At the DFT-PBEsol level, KLaRbS3TeY (Pm) shows a speed of sound (longitudinal, polycrystalline) of 4.009 km s⁻¹, a shear sound speed (polycrystalline) of 2.290 km s⁻¹ and a θ_D^el of 244.2 K.

At the DFT-HSE06 level, Cr3VW2 (Amm2) shows a speed of sound (longitudinal, polycrystalline) of 6.039 km s⁻¹, a shear sound speed (polycrystalline) of 3.102 km s⁻¹ and a θ_D^el of 439.3 K.